r²SCAN gives an In atom (with a share of the trapped electrons; neighbours O at 2.11, 2.13 and 2.21 Å; nearest metal In at 2.93 Å; 2.74 Å from the defect) at interstitial H (charge -1; as a hydroxyl; nearest metals Ga at 2.5 Å, Ga at 2.6 Å, In at 2.7 Å, In at 2.7 Å and In at 2.8 Å) in amorphous 2:1:1 indium-gallium-zinc oxide (remark: not checked against measurements; a learned potential made the glass; metals trap two of the electrons, and in HSE06 such forms are almost never as stable as charge +1; includes a lasting rearrangement of the glass; without the cell's charged background, about 0.2 eV higher per unit of positive charge; with the core hole its sign may differ) an initial-state In 1s binding energy relative to the average for indium in the defect-free film of 0.49 eV and an In 1s BE shift (initial state only, same atom, defective minus pristine) of 0.57 eV.
r²SCAN+rVV10//rev-vdW-DF2 predicts that the dissociation of adsorbed CHNH2 into adsorbed CNH2 and H on Ni/Si-terminated NiSi(010) (b < a < c setting) (remark: the same calculation in rev-vdW-DF2 missed its lab check) has an ETS − EIS, with the adsorbed reactant as initial state of 1.29 eV.
HISS + transition-state theory with a kT/h prefactor predicts that a Si dangling bond (backed by three Si, a model of the Pb1 centre) near the interface of Si4O5N2 on (001)-oriented Si (1.0 Å into the Si from interface 2, total charge -1, reaction: Si-H → bare Si + H in a nearby bond) (remark: one path at one site in one model; a carrier stays in the bands, so the reacting atoms have another charge; the same calculation in HSE06 missed its lab check) has a common logarithm of the forward rate coefficient in s⁻¹, with zero-point correction, at 125 °C of -21.1 and a common logarithm of the forward rate coefficient in s⁻¹, with zero-point correction, at 400 °C of -7.0.
rev-vdW-DF2 predicts that titanium incorporated at one Si lattice site 1.5 Å beneath the IrSi(011) surface (Si-terminated) (crystal axes b, a, c in order of increasing length) (remark: this method missed its lab check on pure metals; a whole plane shifted sideways, so it may depend on the slab's size) has a substitution energy of Ti for Si relative to bulk Ti and bulk Si of 0.30 eV.
PBE0-D3(BJ)//ωB97X-D3(BJ) predicts that the gas-phase dissociation AsH(vinyl) → AsH + C2H3 (remark: not checked against measurements) has an energy required to break the bond at T = 0 K of 3.03 eV.
rev-vdW-DF2 gives an ordered monolayer of the thiol C4H10S (R-SH → RS* + ½ H2, R = butyl) on bare Co(0001) (3.81 molecules per nm², 1 per cell) (remark: not checked against measurements; uncertain by about 0.2 μB) a ΔM_spin of the FM slab upon adsorption of -0.6 μB per molecule.
RPBE//rev-vdW-DF2 gives cyclo[C(CHC)CCHCHCH](ads) → cyclo[C(CHC)CCCHCH](ads) + H(ads) over Al-terminated RuAl (100) an ETS − EIS, with the adsorbed reactant as initial state of 1.63 eV.
GGA-PBEsol gives carbon (C) (Fd-3m) (tensile loading in the [221] direction, uniaxial stress state) a true stress at 13.9% tensile strain of 93.1 GPa, a true stress at 15% tensile strain of 93.0 GPa and a true stress at 15.6% tensile strain of 90.2 GPa.
RPBE//rev-vdW-DF2 predicts that the WHOF3* + H* → WOF3* + H2* step on the (110) surface of W (remark: this method puts whole depositions too far uphill) has a reaction energy E_rxn, non-interacting separate adsorbates of 0.00 eV.
rev-vdW-DF2 predicts that a 5-atom iridium nucleus on the clean GaN(10-10) surface (most stable structure located, not reacted with the substrate) (remark: the same calculation in r2SCAN+rVV10 missed its lab check; a larger cell may hold a lower, longer shape) has an average adatom–adatom binding energy per atom of the cluster, isolated-adatom reference (positive = attractive) of 1.65 eV, an E_(N−1) + E1 − EN (adsorbed clusters and isolated adatom) of 2.25 eV, a per-atom energy with the bulk metal as zero of 2.10 eV, an Eb = (E_slab + n E_atom − E_cluster/slab)/n of 5.61 eV and a fragmentation energy, N → 3 + 2 atoms, both fragments adsorbed of 1.71 eV.
r²SCAN + transition-state theory with a kT/h prefactor gives a Ga dangling bond back-bonded to three N atoms near the Al2O3/Al0.25Ga0.75N(0001) interface (0.9 Å into the Al0.25Ga0.75N from interface 1, the Ga face, (0001), of Al0.25Ga0.75N against Al2O3, total charge 0, reaction: Ga• + HF → Ga-F + H) (remark: one path at one site in one model; the released atom ends up bonded, not free; not checked against measurements) a common logarithm of the zero-point-corrected back-reaction rate in s⁻¹ at 125 °C of 5.2 and a common logarithm of the zero-point-corrected back-reaction rate in s⁻¹ at 400 °C of 8.6.
r²SCAN+rVV10 predicts that the reaction O-H* + hexyne → O-(hexyne·H)* (hexyne = 3-hexyne) on amorphous Ta2O5 surface with an OH density of 4.7 nm⁻² (A = 1.27 nm² per cell) (remark: one patch of a glass that a learned potential made; the saddle may be that of another motion; the slab has a lower form) has a net Bader charge of the reacting O atom at the TS of -1.07 e and a net Bader charge of the reacting H atom at the TS of 0.27 e.
r²SCAN predicts that an O atom (bonded to 2 In and 1 Ga; to 3 In without the defect; 3.73 Å from the defect) at interstitial H (charge +1; as a hydroxyl; nearest metals Ga at 2.3 Å, Ga at 2.5 Å, In at 2.7 Å, In at 3.1 Å and In at 3.3 Å) in amorphous In-Ga-O with In:Ga = 2:1 (remark: such values missed their lab check; a learned potential made the glass; includes a lasting rearrangement of the glass) has a nuclear quadrupole coupling constant C_Q of ¹⁷O of 5.31 MHz and an asymmetry parameter η of the electric field gradient tensor of 0.64.
RPA@PBEsol//r²SCAN+rVV10 gives the reaction HBr(g) → HBr(surface, split or whole) on initially bare monoclinic ZrO2(-111), after adsorbing 0.8 HBr per nm² (1.33 nm² cell) (remark: not checked against measurements) an avg. reaction energy, zero to current coverage of -2.01 eV.
HSE gives a Ge dangling bond (backed by two Ge and one Si) with added H near the interface of SiO2 on relaxed Si0.25Ge0.75(001) (0.5 Å into the Si0.25Ge0.75 from interface 2) (remark: one site in one model; a lower structure may be missing; this method missed its lab check) a defect passivation energy with a reservoir of H2 molecules and a mid-gap Fermi level in Si0.25Ge0.75 (negative for an exothermic reaction) of -0.83 eV.
HSE predicts that an O vacancy near the interface of amorphous HfO2 on amorphous InGaZn4O7 (1.8 Å into the amorphous InGaZn4O7 from interface 1, total charge +1, reaction: H in the O vacancy → the vacancy + H on a nearby anion) (remark: one path at one site in one model; more than one step, with one saddle converged; not checked against measurements) has an energy barrier from the initial state to the transition state of 1.27 eV.